* monoclinic Nb3S3Se4TeW in Cm, No. 8: LDA heat of formation -0.90 eV/atom
* Hf4CN2 in I4/mmm: PET-OMat-S (machine-learned potential) heat of formation -1.37 eV/atom
* SnZnTe2 in R3m, sheet, 1 layer: MACE-MPA-0+D3(BJ) (machine-learned potential) heat of formation -0.12 eV/atom
* orthorhombic BaO6SrTi2 in Imm2, No. 44: SCAN (remark: doubtful: it includes the strain energy of another functional's geometry) heat of formation -3.49 eV/atom
* tetragonal Nb2O6PbSr in I-42m, No. 121: PBE heat of formation -2.40 eV/atom
* monoclinic MoO6W in Pm, No. 6, two-dimensional crystal, 1 layer: PBE (remark: doubtful: it includes the strain energy of another functional's geometry) heat of formation -1.99 eV/atom
* cubic CaMn4Se8Zn in F-43m, No. 216: PBEsol (remark: not the ground state) heat of formation -0.53 eV/atom
* orthorhombic Bi2Na2SSe3 in Imm2, No. 44: PBEsol+D3(BJ) (remark: doubtful: it includes the strain energy of another functional's geometry) heat of formation -0.75 eV/atom